PET-OMAD-S (machine-learned potential) predicts that ScIn2N3 in #156 has a formation energy of -0.58 eV per atom.
PBE predicts that a nanosheet of TlGaSSe has a mean in-plane Young's modulus of the sheet of 47.85 N/m.
PBEsol predicts that Si4C in #74 has a lattice constant a of 3.417 Å, a lattice constant b of 3.718 Å, a lattice constant c of 25.66 Å, a density of 2.534 g/cm³ and a mean distance to the nearest neighbour of 2.156 Å.
r²SCAN predicts that Ni3Si (trinickel silicide) in #221 (fixed Ni3Ge cell) has a mean Fermi velocity of 1.703 10⁵ m/s and a largest spin moment on one atom of 0.041 μB.
revTPSS predicts that Al4SbAs3 in #215 ((001) in-plane biaxial strain of +2.25%) has a calculated smallest direct gap of 0.644 eV.
HSE06@PBE gives In8Se5S3 in Pm a calculated smallest direct gap of 1.176 eV.
r²SCAN gives Ba2ZrTiO6 in #123 (+3% [110] uniaxial strain, lateral dimensions fixed) a mean distance to the nearest neighbour of 2.201 Å, a shortest distance from Zr to its first shell of neighbours of 2.091 Å and a longest distance from Zr to its first shell of neighbours of 2.142 Å.
PBE predicts that FeZnO2 in #12 (fixed FeNiO2 cell) has a net magnetic moment of 0.00 μB per atom.
SevenNet-l3i5 (machine-learned potential) gives Sc2CuO4 in #160 (remark: doubtful: it relaxed to a cell whose proportions differ from the given one's by over 8%; without LO-TO splitting) a highest zone-center phonon frequency of 621 cm⁻¹.
r²SCAN gives CsMnAsO4 in Pnma a largest spin moment on one atom of 4.490 μB.
rev-vdW-DF2 gives PbGeMo2Te6 in #146 ((0001) in-plane biaxial strain of +2%) a volume of 30.2 Å³ per atom.
HSEsol gives HfWO5 in Pm a calculated smallest direct gap of 1.770 eV.